Calculated properties

- normal spinel Mg2O4Sn: PBE (remark: doubtful) directional harmonic mean hole mass ⟨1/mh*⟩⁻¹ 0.747 m_e
- indium gallium aluminum phosphide (InGaAlP3) (space group P3m1): revPBE theoretical direct band gap 1.213 eV